Computed values

compound & symmetry & system & measured & method & remark & result \\
\hline
BaMgO$_{2}$(10-12) & P3$_{1}$21 & - & - & DFT-r2SCAN & - & surface formation energy 1.0 J/m2 \\
Bi$_{2}$Pb$_{4}$Se$_{7}$ & R-3m & - & - & DFT-r2SCAN & - & volume 30 Å3/atom \\
N$_{4}$Sr$_{4}$Zr & P-1 & gap: G0W0, wavelength: 589, thickness: 500 & - & r2SCAN with independent particles and G0W0's gap, at long wavelengths & - & index of refraction n(λ → ∞) at the independent-particle level 2.34; static birefringence Δn (IPA) 0.060 \\
Ag$_{2}$GeHgSe$_{2}$Te$_{2}$ & C2 & - & - & r2SCAN with spin-orbit coupling & - & spin splitting at the top of the valence band with the r2SCAN meta-GGA 135 meV; linear spin-splitting coefficient at the valence band maximum (r2SCAN) 3.06 eV Å; r2SCAN Rashba fraction of the VBM spin texture 66 %; r2SCAN share of the spin texture along one axis near the VBM 91 %; overall proportion of VBM spin polarization along one axis from r2SCAN 82 % \\
Al$_{2}$O$_{7}$Si$_{2}$(100) & P2$_{1}$/c & - & - & r2SCAN+rVV10 & - & χ (semilocal DFT) 3.15 eV; E$_{vac}$ − E$_{VBM}$ (semilocal DFT) 9.10 eV \\
Hf$_{3}$MgN$_{4}$ & Pm-3m & Br in an interstitial position ($\mathrm{Br_{i}}$) & - & DFT-r2SCAN & with the framework broken & binding energy of a single interstitial Br atom -9.49 eV \\
Cd$_{4}$Mg$_{7}$PbS$_{16}$Zn$_{4}$ & I-4 & nonmagnetic calculation & - & r2SCANh & - & density 3.60 g/cm^3 \\
Bi$_{8}$MoO$_{32}$V$_{7}$ & C2 & - & - & DFT-r2SCAN & - & density 6.84 g/cm^3; energy above the convex hull of competing phases 21 meV per atom; E$_{coh}$ per atom 5.13 eV/atom \\
bcc tungsten & - & dilute Te dopant & - & DFT-r2SCAN & - & heat of solution of tellurium on the tungsten sublattice 3.07 eV; solution energy of Te on the W site at saturation 3.25 eV; misfit volume of substitutional tellurium on the tungsten sublattice 3.4 Å3; E$_{b}$(Te_W–vacancy) 1.12 eV \\
wurtzite aluminum nitride(10-10) & P6$_{3}$mc & - & AlN (P63mc): ionisation energy = 9.5 eV (air-exposed epitaxial film, unchanged after sputter and anneal, synchrotron ARUPS), electron affinity = 1.9 eV & HSE06, as a correction to r2SCAN+rVV10 & - & ionization energy (HSE06) 6.68 eV; E$_{vac}$ − E$_{CBM}$ (HSE06, most stable face) 0.85 eV \\
Zr5RuSb2 & I4/mcm & (100) surface & - & DFT-r2SCAN & - & work function φ 3.9 eV \\
BiCaSc & I4/mmm & nonmagnetic calculation & - & r2SCAN+rVV10 & - & density 5.71 g/cm^3; E$_{coh}$ per atom 3.79 eV/atom; density of states at the Fermi energy 1.131 per eV per atom \\